First-principles data

Within HSE06 (partly with r2SCAN force constants) + T-matrix and Boltzmann transport, the point defect Y_Sn in rutile SnO2 (P42/mnm) (defects of charge -1, no scattering by free electrons or holes, mean over crystal directions) (remark: the same calculation in r2SCAN missed its lab check on dopants that give free carriers; the defect's scattering is probably a little low) is found to have a defect concentration giving ΔκL/κL,0 = −10% at 300 K of 6.5e+19 cm⁻³.
The point defect N_i in diamond cubic Si (Fd-3m) (neutral charge state with 1 unpaired electron) was studied in r2SCAN + T-matrix and Boltzmann transport (remark: this method missed its lab check; leaves out scattering by the defect's spin or reorientation), where its defect concentration giving ΔκL/κL,0 = −10% at 300 K equals 1e+19 cm⁻³ and its defect concentration giving ΔκL/κL,0 = −50% at 300 K equals 2e+20 cm⁻³.
Within PBEsol (partly with r2SCAN force constants) + T-matrix and Boltzmann transport, the point defect H_P in zinc-blende BP (F-43m) (charge-neutral defect, H displaced from the lattice site after relaxation) (remark: the same calculation in r2SCAN missed its lab check; from a small supercell, whose images affect the defect strongly) is found to have a defect concentration giving ΔκL/κL,0 = −10% at 300 K of 1.9e+18 cm⁻³ and a defect concentration giving ΔκL/κL,0 = −50% at 300 K of 2.9e+19 cm⁻³.
Within r2SCAN + T-matrix and Boltzmann transport, the point defect In_Zn in wurtzite ZnO (P63mc) (defects of charge +1, no scattering by free electrons or holes, mean over crystal directions) (remark: this method missed its lab check on dopants that give free carriers; the defect's scattering is probably a little low) is found to have a defect concentration giving ΔκL/κL,0 = −10% at 300 K of 2.7e+19 cm⁻³ and a defect concentration giving ΔκL/κL,0 = −50% at 300 K of 4.9e+20 cm⁻³.
Within PBEsol (partly with r2SCAN force constants) + T-matrix and Boltzmann transport, the point defect Li_C in diamond (C) (charge state +1, 2 unpaired electrons, off-center Li, free-carrier scattering neglected) (remark: the same calculation in r2SCAN missed its lab check on dopants that give free carriers; leaves out scattering by the defect's spin or reorientation; from a small supercell, whose images affect the defect strongly; rough, as a distortion around the defect is nearly unstable) is found to have a defect concentration giving ΔκL/κL,0 = −10% at 300 K of 1.7e+18 cm⁻³ and a defect concentration giving ΔκL/κL,0 = −50% at 300 K of 2.3e+19 cm⁻³.
Within HSE06 (partly with r2SCAN force constants) + T-matrix and Boltzmann transport, Zr on Ga's site in wurtzite GaN (P63mc) (charge +1, no free-carrier scattering, averaged over directions) (remark: the same calculation in r2SCAN missed its lab check on dopants that give free carriers; the defect's scattering is probably a little low; from a small supercell, whose images affect the defect strongly) is found to have a defect concentration giving ΔκL/κL,0 = −10% at 300 K of 1.6e+19 cm⁻³ and a defect concentration giving ΔκL/κL,0 = −50% at 300 K of 2.1e+20 cm⁻³.
Within HSE06 (partly with r2SCAN force constants) + T-matrix and Boltzmann transport, the point defect Au_In in zinc-blende InP (-2 charge state, excluding phonon scattering by free carriers) (remark: the same calculation in r2SCAN missed its lab check on dopants that give free carriers; the defect's scattering is probably a little low) is found to have a defect concentration giving ΔκL/κL,0 = −10% at 300 K of 8.7e+17 cm⁻³ and a defect concentration giving ΔκL/κL,0 = −50% at 300 K of 3e+19 cm⁻³.
Within HSE06 (partly with r2SCAN force constants) + T-matrix and Boltzmann transport, the point defect Si_As in cubic BAs (-1 charge state, excluding phonon scattering by free carriers) (remark: the same calculation in r2SCAN missed its lab check on dopants that give free carriers) is found to have a defect concentration giving ΔκL/κL,0 = −10% at 300 K of 9.3e+17 cm⁻³ and a defect concentration giving ΔκL/κL,0 = −50% at 300 K of 1.1e+19 cm⁻³.
Li on Mg's site in MgO (Fm-3m) (charge -1, no free-carrier scattering) was studied in HSE06 (partly with r2SCAN force constants) + T-matrix and Boltzmann transport (remark: the same calculation in r2SCAN missed its lab check on dopants that give free carriers; the defect's scattering is probably a little low), where its defect concentration giving ΔκL/κL,0 = −10% at 300 K equals 1.2e+20 cm⁻³.
Within PBEsol (partly with r2SCAN force constants) + T-matrix and Boltzmann transport, the point defect Sn_Ga in corundum-type Ga2O3 (defects of charge +1, no scattering by free electrons or holes, mean over crystal directions) (remark: the same calculation in r2SCAN missed its lab check on dopants that give free carriers; the defect's scattering is probably a little low) is found to have a defect concentration giving ΔκL/κL,0 = −10% at 300 K of 3e+20 cm⁻³.
The point defect La_Si in 4H-SiC (defects of charge -1 on quasi-cubic Si sites of the 4H lattice, mean over crystal directions, ignoring scattering by free carriers) was studied in r2SCAN + T-matrix and Boltzmann transport (remark: this method missed its lab check on dopants that give free carriers; the defect's scattering is probably a little low), where its defect concentration giving ΔκL/κL,0 = −10% at 300 K equals 1.7e+18 cm⁻³ and its defect concentration giving ΔκL/κL,0 = −50% at 300 K equals 3e+19 cm⁻³.
The point defect H_O in alpha-Al2O3 (defect charge -1, off-center H resembling an interstitial next to a vacancy, scattering by free carriers excluded, mean over crystal directions) was studied in PBEsol (partly with r2SCAN force constants) + T-matrix and Boltzmann transport (remark: the same calculation in r2SCAN missed its lab check on dopants that give free carriers; the defect's scattering is probably a little low), where its defect concentration giving ΔκL/κL,0 = −10% at 300 K equals 3.2e+19 cm⁻³ and its defect concentration giving ΔκL/κL,0 = −50% at 300 K equals 4.8e+20 cm⁻³.